First-principles data

formula	symmetry	system	functional	result
cubic perovskite RbPbCl3	#221	-	WC	calculated smallest direct gap 1.933 eV
Co2Cu3NiAl6	#6	+4.5% uniaxial strain along [001]	r2SCAN meta-GGA	longest distance from Co to its first shell of neighbours 2.543 Å; mean transverse strain -0.916 %
CoPdSi	#129	-	DFT (PBEsol)	formation energy -0.61 eV/atom
AgNiAl2	#51	-	r2SCAN meta-GGA	formation energy -0.33 eV/atom
RuTi3Al4	P4/mmm	-	HSE06 hybrid DFT	lowest optical phonon at the zone centre (negative if imaginary) 46.87 cm⁻¹
AlSe	-	isolated sheet, +2% biaxial strain in its plane	r2SCAN meta-GGA	electron affinity 3.77 eV
Nb4CoPt3Si4	#6	on the lattice of Nb4CoPt3Ge4	DFT (PBEsol)	density of states within about 0.4 eV of the Fermi level 0.620 states/eV per atom
Sn3Si3N8	#5	+1.5% uniaxial strain along [001]	GW (G₀W₀@r2SCAN)	calculated band gap 2.87 eV